Computed values

crystal  symmetry  system  theory  remark  result
In2 Sn2 Te5  Cm, No. 8  -  PBEsol  -  mean density of states in a window of roughly ±0.2 eV centred on EF 0.349 states/eV per atom
TiPtRu2  P4/mmm  on the lattice of TiPtNi2  r2SCAN  -  mean density of states in a window of roughly ±0.2 eV centred on EF 0.866 states/eV per atom; avg. Fermi velocity vF 4.769 10⁵ m/s; isotropically averaged Drude plasma energy 7.136 eV; intraband plasma frequency ωp (E ∥ ab) 7.334 eV; bare c-axis plasma frequency ωp,c 6.723 eV; direction-averaged resistivity scaling figure of merit (ρ0λ) 5.507 10⁻¹⁶ Ω m²
Mg1 Rh5  P-62m, No. 189  -  HSE03  -  mean density of states in a window of roughly ±0.2 eV centred on EF 0.742 states/eV per atom
VPbO2  R-3m  +2% uniaxial strain along [11-20]  PBEsol+SOC  -  mean density of states in a window of roughly ±0.2 eV centred on EF 0.819 states/eV per atom; maximum spin magnetic moment on a single atom 1.662 μB; largest single-atom μ_orb (magnitude) 0.044 μB
Al1 Ba1 Mg1  I4/mmm, No. 139  ε_[110] = -1%, uniaxial  TM  -  mean density of states in a window of roughly ±0.2 eV centred on EF 0.677 states/eV per atom; strain energy Es 0.453 meV/atom; longitudinal stress in uniaxial tension (+) or compression (−) -0.499 GPa
Ag3Bi  Pmmn  -  r2SCAN-L  -  mean density of states in a window of roughly ±0.2 eV centred on EF 0.346 states/eV per atom
N1 Ta1 Ti3  Pm-3m, No. 221  -  MS2  -  mean density of states in a window of roughly ±0.2 eV centred on EF 0.548 states/eV per atom
ordered VS1.5Se0.5  Pm, No. 6  -  r2SCAN+rVV10  -  mean density of states in a window of roughly ±0.2 eV centred on EF 0.178 states/eV per atom; spin polarization near the Fermi level -68.16 %; maximum spin magnetic moment on a single atom 1.006 μB
F6 Y1 Zr1  Fm-3m, No. 225  ε_[110] = +1.5%, uniaxial  vdW-DF-cx  -  mean density of states in a window of roughly ±0.2 eV centred on EF 0.856 states/eV per atom; strain energy Es 0.012 meV/atom; longitudinal stress in uniaxial tension (+) or compression (−) -0.023 GPa
As2 Bi1 Cs1 Zn4  P4/mmm, No. 123  at 1 GPa  r2SCAN  -  mean density of states in a window of roughly ±0.2 eV centred on EF 0.075 states/eV per atom
Cd2 La1 S3  P-3m1, No. 164  -  r2SCAN  -  mean density of states in a window of roughly ±0.2 eV centred on EF 0.403 states/eV per atom
Al2PSb  C2/m  on the lattice of Ga2PSb  PBEsol  -  mean density of states in a window of roughly ±0.2 eV centred on EF 0.371 states/eV per atom; avg. Fermi velocity vF 8.804 10⁵ m/s
Ge1 Pd1 Pt1  P4/nmm, No. 129  -  PBEsol  -  mean density of states in a window of roughly ±0.2 eV centred on EF 0.154 states/eV per atom; isotropically averaged Drude plasma energy 3.149 eV; intraband plasma frequency ωp (E ∥ ab) 3.397 eV; bare c-axis plasma frequency ωp,c 2.584 eV; direction-averaged resistivity scaling figure of merit (ρ0λ) 31.21 10⁻¹⁶ Ω m²; in-plane ρ0 × λ (⊥ c) 25.36 10⁻¹⁶ Ω m²
Ni2In3  P-3m1  -0.8% uniaxial strain along [11-20]  LDA  -  mean density of states in a window of roughly ±0.2 eV centred on EF 0.325 states/eV per atom; strain energy Es 0.340 meV/atom; longitudinal stress in uniaxial tension (+) or compression (−) -0.987 GPa
Mo4 Sc1 Ti1  F-43m, No. 216  in the unit cell of ScHfMo4  r2SCAN  -  mean density of states in a window of roughly ±0.2 eV centred on EF 0.787 states/eV per atom; isotropically averaged Drude plasma energy 4.838 eV; direction-averaged resistivity scaling figure of merit (ρ0λ) 10.51 10⁻¹⁶ Ω m²
N1 Nb2 Zr1  P4/nmm, No. 129  -  HSE06  doubtful: the average over energy may be far from the value at the Fermi level itself, and can even change the other way  mean density of states in a window of roughly ±0.2 eV centred on EF 0.589 states/eV per atom
ordered Hf0.5Ti0.5Ge2  Amm2, No. 38  (001) in-plane biaxial strain of +2.4%  r2SCAN  -  mean density of states in a window of roughly ±0.2 eV centred on EF 0.319 states/eV per atom; strain energy Es 14.39 meV/atom; ⟨σ∥⟩ (tension positive) 5.399 GPa
Co2Ir  P-6m2  on the lattice of Ru2Ir  PBEsol  -  mean density of states in a window of roughly ±0.2 eV centred on EF 1.264 states/eV per atom; spin polarization near the Fermi level -20.86 %; maximum spin magnetic moment on a single atom 1.928 μB
Mg2 Pd1 Pt1  Cmmm, No. 65  -  PBEsol  -  mean density of states in a window of roughly ±0.2 eV centred on EF 0.218 states/eV per atom; avg. Fermi velocity vF 10.42 10⁵ m/s; VRH shear modulus G 53.42 GPa; Young's modulus (Voigt–Reuss–Hill average) 139.8 GPa; isotropically averaged Drude plasma energy 6.714 eV; direction-averaged resistivity scaling figure of merit (ρ0λ) 12.48 10⁻¹⁶ Ω m²
Cu5 W1  P-62m, No. 189  in the unit cell of WRu5  LDA  -  mean density of states in a window of roughly ±0.2 eV centred on EF 0.421 states/eV per atom
HfPd6Cd  P4/mmm  -  r2SCAN  -  mean density of states in a window of roughly ±0.2 eV centred on EF 0.652 states/eV per atom
CrB-type yttrium monosilicide  Cmcm, No. 63  -  r2SCAN+D3(BJ)-ATM  -  mean density of states in a window of roughly ±0.2 eV centred on EF 0.477 states/eV per atom; avg. Fermi velocity vF 4.757 10⁵ m/s
molybdenum phosphide  Cmcm, No. 63  in the unit cell of CrP  HSE06  -  mean density of states in a window of roughly ±0.2 eV centred on EF 0.354 states/eV per atom; avg. Fermi velocity vF 7.349 10⁵ m/s
Zr2RuSi2  Immm  +1% uniaxial strain along [001]  r2SCAN  -  mean density of states in a window of roughly ±0.2 eV centred on EF 0.518 states/eV per atom; strain energy Es 1.493 meV/atom; longitudinal stress in uniaxial tension (+) or compression (−) 2.814 GPa
HgPbSe  P3m1  on the lattice of HgSnSe  PBEsol+D3  -  mean density of states in a window of roughly ±0.2 eV centred on EF 0.210 states/eV per atom; avg. Fermi velocity vF 7.669 10⁵ m/s
LuTiSi  P4/nmm  on the lattice of LuTiGe  HSE06  -  mean density of states in a window of roughly ±0.2 eV centred on EF 0.643 states/eV per atom
B2 Nb1 W1  Amm2, No. 38  -  r2SCAN+SOC  -  mean density of states in a window of roughly ±0.2 eV centred on EF 0.352 states/eV per atom; avg. Fermi velocity vF 5.989 10⁵ m/s; isotropically averaged Drude plasma energy 6.082 eV; direction-averaged resistivity scaling figure of merit (ρ0λ) 9.415 10⁻¹⁶ Ω m²
Ti2 V1 W3  P4/mmm, No. 123  -  HSE06  -  mean density of states in a window of roughly ±0.2 eV centred on EF 1.094 states/eV per atom
TiSiTaC3  Imm2  -  HSEsol  -  mean density of states in a window of roughly ±0.2 eV centred on EF 0.192 states/eV per atom
B2 VRu  Pm-3m, No. 221  (111) in-plane biaxial strain of -2%  LDA  -  mean density of states in a window of roughly ±0.2 eV centred on EF 1.593 states/eV per atom; avg. Fermi velocity vF 3.057 10⁵ m/s
LaYRu2Co2B4  C222  +1.5% uniaxial strain along [100]  BEEF-vdW  -  mean density of states in a window of roughly ±0.2 eV centred on EF 0.278 states/eV per atom; strain energy Es 2.586 meV/atom; longitudinal stress in uniaxial tension (+) or compression (−) 4.115 GPa
ScIrGa5  P4/mmm  -  r2SCAN  -  mean density of states in a window of roughly ±0.2 eV centred on EF 0.278 states/eV per atom